Formula, System, Theory, Remark, Result
"one Al atom on suspended single-layer 1T-HfS₂ with a closest-spaced pair of V_S, one per face", at the first-order saddle point of the penetration path, r²SCAN+rVV10, -, minimum Al–S distance 2.60 Å
α-In₂Se₃-type monolayer of AlInS₃ (S-Al-S-In-S from the bottom), "polarization-flipped form with the fourfold metal on top, at the lattice of the polar form with the fourfold metal at the bottom", r²SCAN+rVV10, not checked against measurements, shortest Al–S bond length for 6-coordinate Al 2.40 Å; largest Al-S separation within the 6-atom coordination shell of Al 2.61 Å; shortest In–S bond length for 4-coordinate In 2.39 Å; largest In-S separation within the 4-atom coordination shell of In 2.48 Å